Within PBEsol ΔSCF on r2SCAN+rVV10 geometries, a surface Al atom (bonded to 3 O, and to Cl of the adsorbate; 0.3 Å above the adsorbate-free surface's top heavy atom) beside reacted GeCl4 (split into Cl3Ge (on Al and O) and Cl (on Al)) on pristine (0001) facet of α-phase Al2O3 (adsorption density 0.73 nm⁻²) (remark: its lab check passed, but had no case like this; other products may be lower) is found to have a core-level Al 2p3/2 binding-energy shift (relative to the substrate's own line) of 0.26 eV. Within PBEsol ΔSCF on r2SCAN+rVV10 geometries, a surface Al atom (bonded to 3 N, and to F of the adsorbate; 1.9 Å below the adsorbate-free surface's top heavy atom) beside reacted XeF2 (split into Xe (with no bond to the surface), F (with no bond to the surface) and F (on Al)) on (0001) face of AlN with three quarters of its outermost aluminum atoms bound to NH2 and the remainder to NH3 (adsorption density 1.00 nm⁻²) (remark: its lab check passed, but had no case like this; the slab has an unscreened polarization field; the slab's own field lowers the top's lines by roughly 0.55 eV against the substrate's; other products may be lower) is found to have a core-level Al 2p3/2 binding-energy shift (relative to the substrate's own line) of -0.08 eV. Within PBEsol ΔSCF on r2SCAN+rVV10 geometries, a surface Al atom (bonded to 6 Ni and 4 Al, and to O of the adsorbate; 0.1 Å above the adsorbate-free surface's top heavy atom; one of 2 alike) beside intact adsorbed HCHO on bare NiAl(110) (coverage 1.08 per nm²) (remark: its lab check passed, but had no case like this) is found to have a core-level Al 2p3/2 binding-energy shift (relative to the substrate's own line) of 0.39 eV. A surface Al atom (bonded to 6 Ru and 2 Al, and to O of the adsorbate; 0.1 Å above the adsorbate-free surface's top heavy atom) beside intact adsorbed acetic acid on clean (110)-oriented RuAl surface (adsorption density 1.00 nm⁻²) was studied in PBEsol ΔSCF on r2SCAN+rVV10 geometries (remark: its lab check passed, but had no case like this), where its core-level Al 2p3/2 binding-energy shift (relative to the substrate's own line) equals 0.66 eV.